At the r²SCAN level, monoclinic copper indium tungsten oxide (CuInW₂O₈) (space group C2/c) shows a root-mean-square displacement of Cu along one axis at 298 K of 0.103 Å, a root-mean-square displacement of In along one axis at 298 K of 0.071 Å, a root-mean-square displacement of W along one axis at 298 K of 0.064 Å and a root-mean-square displacement of O along one axis at 298 K of 0.083 Å.
According to r2SCAN+U, pyrochlore Mn₂Tm₂O₇ has a root-mean-square displacement of Tm along one axis at 298 K of 0.072 Å, a root-mean-square displacement of Mn along one axis at 298 K of 0.050 Å and a root-mean-square displacement of O along one axis at 298 K of 0.067 Å.
According to r²SCAN, trigonal Ga₂Ba₃Ge₄O₁₄ (space group P321) has a root-mean-square displacement of Ba along one axis at 298 K of 0.083 Å, a root-mean-square displacement of Ga along one axis at 298 K of 0.075 Å, a root-mean-square displacement of Ge along one axis at 298 K of 0.065 Å and a root-mean-square displacement of O along one axis at 298 K of 0.091 Å.
At the r²SCAN level, cubic titanium cobalt germanide (Ti₄Co₇Ge₆) (space group Im3̄m) shows a root-mean-square displacement of Ti along one axis at 298 K of 0.082 Å, a root-mean-square displacement of Co along one axis at 298 K of 0.066 Å and a root-mean-square displacement of Ge along one axis at 298 K of 0.066 Å.
At the r²SCAN level, epsilon1-Cu₃Ge shows a root-mean-square displacement of Cu along one axis at 298 K of 0.094 Å and a root-mean-square displacement of Ge along one axis at 298 K of 0.082 Å.
According to r²SCAN, triclinic strontium gallium oxide (Sr₃Ga₄O₉) (space group P1̄) has a root-mean-square displacement of Sr along one axis at 298 K of 0.091 Å, a root-mean-square displacement of Ga along one axis at 298 K of 0.081 Å and a root-mean-square displacement of O along one axis at 298 K of 0.105 Å.
According to r²SCAN, BaMgO2 (space group P3121) has a root-mean-square displacement of Ba along one axis at 298 K of 0.090 Å, a root-mean-square displacement of Mg along one axis at 298 K of 0.078 Å and a root-mean-square displacement of O along one axis at 298 K of 0.101 Å.
At the r²SCAN level, tetragonal CuDyOSe (space group P4/nmm) shows a root-mean-square displacement of Dy along one axis at 298 K of 0.074 Å, a root-mean-square displacement of Cu along one axis at 298 K of 0.142 Å, a root-mean-square displacement of O along one axis at 298 K of 0.078 Å and a root-mean-square displacement of Se along one axis at 298 K of 0.095 Å.
According to r²SCAN, HfVP (space group Pnma) has a root-mean-square displacement of Hf along one axis at 298 K of 0.054 Å, a root-mean-square displacement of V along one axis at 298 K of 0.056 Å and a root-mean-square displacement of P along one axis at 298 K of 0.059 Å.
According to r²SCAN, tetragonal iron aluminum germanide (Fe₆AlGe) (space group P4/mmm) has a root-mean-square displacement of Fe along one axis at 298 K of 0.071 Å, a root-mean-square displacement of Al along one axis at 298 K of 0.071 Å and a root-mean-square displacement of Ge along one axis at 298 K of 0.069 Å.
According to r2SCAN+U, Ba3Fe2TeO9 (space group P63mc) has a root-mean-square displacement of Ba along one axis at 298 K of 0.082 Å, a root-mean-square displacement of Fe along one axis at 298 K of 0.069 Å, a root-mean-square displacement of Te along one axis at 298 K of 0.059 Å and a root-mean-square displacement of O along one axis at 298 K of 0.091 Å.
According to r²SCAN, arsenopyrite FeAsS has a root-mean-square displacement of Fe along one axis at 298 K of 0.050 Å, a root-mean-square displacement of As along one axis at 298 K of 0.058 Å and a root-mean-square displacement of S along one axis at 298 K of 0.057 Å.
At the r²SCAN level, monoclinic K₂B₂S₇ (space group C2/c) shows a root-mean-square displacement of K along one axis at 298 K of 0.170 Å, a root-mean-square displacement of B along one axis at 298 K of 0.128 Å and a root-mean-square displacement of S along one axis at 298 K of 0.139 Å.
According to r²SCAN, Cu3B7O13Br (space group F-43c) has a root-mean-square displacement of Cu along one axis at 298 K of 0.120 Å, a root-mean-square displacement of B along one axis at 298 K of 0.065 Å, a root-mean-square displacement of O along one axis at 298 K of 0.063 Å and a root-mean-square displacement of Br along one axis at 298 K of 0.124 Å.
According to r2SCAN+U, rhombohedral magnesium chromium vanadium oxide (Mg₂CrV₃O₈) (space group R3̄) has a root-mean-square displacement of Mg along one axis at 298 K of 0.070 Å, a root-mean-square displacement of Cr along one axis at 298 K of 0.059 Å, a root-mean-square displacement of V along one axis at 298 K of 0.062 Å and a root-mean-square displacement of O along one axis at 298 K of 0.070 Å.
According to r²SCAN, triclinic hafnium zirconium oxide (Hf₇ZrO₁₆) (space group P1̄) has a root-mean-square displacement of Hf along one axis at 298 K of 0.052 Å, a root-mean-square displacement of Zr along one axis at 298 K of 0.053 Å and a root-mean-square displacement of O along one axis at 298 K of 0.070 Å.
According to r²SCAN, diopside (CaMgSi2O6) (space group C2/c) has a root-mean-square displacement of Ca along one axis at 298 K of 0.083 Å, a root-mean-square displacement of Mg along one axis at 298 K of 0.070 Å, a root-mean-square displacement of Si along one axis at 298 K of 0.060 Å and a root-mean-square displacement of O along one axis at 298 K of 0.077 Å.
At the r²SCAN level, monoclinic potassium neptunium oxide (K₃NpO₄) (space group P2/c) shows a root-mean-square displacement of K along one axis at 298 K of 0.154 Å, a root-mean-square displacement of Np along one axis at 298 K of 0.079 Å and a root-mean-square displacement of O along one axis at 298 K of 0.103 Å.
According to r²SCAN, Ti2Ni2GaSb (space group I-42d) has a root-mean-square displacement of Ti along one axis at 298 K of 0.066 Å, a root-mean-square displacement of Ni along one axis at 298 K of 0.065 Å, a root-mean-square displacement of Ga along one axis at 298 K of 0.070 Å and a root-mean-square displacement of Sb along one axis at 298 K of 0.062 Å.
At the r2SCAN+rVV10 level, monoclinic silver magnesium gallium selenide (AgMgGaSe₃) (space group Cm) shows a root-mean-square displacement of Ag along one axis at 298 K of 0.189 Å, a root-mean-square displacement of Mg along one axis at 298 K of 0.137 Å, a root-mean-square displacement of Ga along one axis at 298 K of 0.120 Å and a root-mean-square displacement of Se along one axis at 298 K of 0.129 Å.
According to r2SCAN+rVV10, trigonal MoTiTe₃F (space group P3m1) has a root-mean-square displacement of Ti along one axis at 298 K of 0.103 Å, a root-mean-square displacement of Mo along one axis at 298 K of 0.075 Å, a root-mean-square displacement of Te along one axis at 298 K of 0.087 Å and a root-mean-square displacement of F along one axis at 298 K of 0.171 Å.
At the r²SCAN level, ThCN (space group C2/m) shows a root-mean-square displacement of Th along one axis at 298 K of 0.065 Å, a root-mean-square displacement of C along one axis at 298 K of 0.109 Å and a root-mean-square displacement of N along one axis at 298 K of 0.080 Å.
At the r²SCAN level, orthorhombic scandium sulfide (Sc₃S) (space group Cmcm) shows a root-mean-square displacement of Sc along one axis at 298 K of 0.083 Å and a root-mean-square displacement of S along one axis at 298 K of 0.087 Å.
According to r2SCAN+U, NiPtHfO6 (space group P42nm) has a root-mean-square displacement of Ni along one axis at 298 K of 0.064 Å, a root-mean-square displacement of Pt along one axis at 298 K of 0.055 Å, a root-mean-square displacement of Hf along one axis at 298 K of 0.071 Å and a root-mean-square displacement of O along one axis at 298 K of 0.080 Å.
At the r²SCAN level, tetragonal intermetallic Nb₄Co₅Bi₅ (space group I4̄) shows a root-mean-square displacement of Nb along one axis at 298 K of 0.064 Å, a root-mean-square displacement of Co along one axis at 298 K of 0.067 Å and a root-mean-square displacement of Bi along one axis at 298 K of 0.069 Å.
At the r2SCAN+rVV10 level, tetragonal silver beryllium tin telluride (Ag₂BeSnTe₄) (space group I4̄2m) shows a root-mean-square displacement of Ag along one axis at 298 K of 0.173 Å, a root-mean-square displacement of Be along one axis at 298 K of 0.129 Å, a root-mean-square displacement of Sn along one axis at 298 K of 0.117 Å and a root-mean-square displacement of Te along one axis at 298 K of 0.127 Å.
According to r²SCAN, tetragonal hafnium germanide (Hf₂Ge) (space group I4/mcm) has a root-mean-square displacement of Hf along one axis at 298 K of 0.060 Å and a root-mean-square displacement of Ge along one axis at 298 K of 0.062 Å.
According to r2SCAN+rVV10, orthorhombic GdCsSiS₄ (space group P2₁2₁2₁) has a root-mean-square displacement of Cs along one axis at 298 K of 0.163 Å, a root-mean-square displacement of Gd along one axis at 298 K of 0.105 Å, a root-mean-square displacement of Si along one axis at 298 K of 0.102 Å and a root-mean-square displacement of S along one axis at 298 K of 0.114 Å.
According to r²SCAN, Li6O(PO4)Br (space group F-43m) has a root-mean-square displacement of Li along one axis at 298 K of 0.146 Å, a root-mean-square displacement of P along one axis at 298 K of 0.073 Å, a root-mean-square displacement of O along one axis at 298 K of 0.088 Å and a root-mean-square displacement of Br along one axis at 298 K of 0.111 Å.
At the r²SCAN level, IrSiS (space group P21/c) shows a root-mean-square displacement of Ir along one axis at 298 K of 0.051 Å, a root-mean-square displacement of Si along one axis at 298 K of 0.061 Å and a root-mean-square displacement of S along one axis at 298 K of 0.061 Å.
At the r²SCAN level, orthorhombic Ta₃SiC (space group Cmcm) shows a root-mean-square displacement of Ta along one axis at 298 K of 0.052 Å, a root-mean-square displacement of Si along one axis at 298 K of 0.059 Å and a root-mean-square displacement of C along one axis at 298 K of 0.059 Å.
At the r2SCAN+U level, rhombohedral chromium vanadium molybdenum oxide (Cr₂VMoO₆) (space group R3) shows a root-mean-square displacement of Cr along one axis at 298 K of 0.056 Å, a root-mean-square displacement of V along one axis at 298 K of 0.057 Å, a root-mean-square displacement of Mo along one axis at 298 K of 0.054 Å and a root-mean-square displacement of O along one axis at 298 K of 0.067 Å.